## (11-20) GaCuPdLa surface (R3m), 4.3 Å film
r2SCAN results
density of states within about 0.2 eV of the Fermi level: 0.882 states/eV per atom

## Ti2MoFe (P4/mmm), (110) surface, 4.3 Å film
PBEsol results
density of states within about 0.2 eV of the Fermi level: 1.147 states/eV per atom

## Ta2NbGa2 (P4/mbm)
r2SCAN+SOC results
density of states within about 0.2 eV of the Fermi level: 0.328 states/eV per atom

## (001) Pd8Ti surface (I4/mmm), 3.9 Å film
r2SCAN results
remark: doubtful
density of states within about 0.2 eV of the Fermi level: 1.057 states/eV per atom

## Ag9Cu (P4/m)
r2SCAN+SOC results
density of states within about 0.2 eV of the Fermi level: 0.261 states/eV per atom

## (110) MnCuSrSe3 surface (Cmcm), 11.2 Å film
r2SCAN results
density of states within about 0.2 eV of the Fermi level: 0.360 states/eV per atom
spin polarisation near the Fermi level: 94.67 %
largest spin moment on one atom: 4.320 μB

## (111) In2Ni6N surface (Fm-3m), 13.0 Å film
r2SCAN results
density of states within about 0.2 eV of the Fermi level: 0.707 states/eV per atom

## (001) Ni2Nb surface (Cmcm), 11.0 Å film
PBEsol results
density of states within about 0.2 eV of the Fermi level: 0.653 states/eV per atom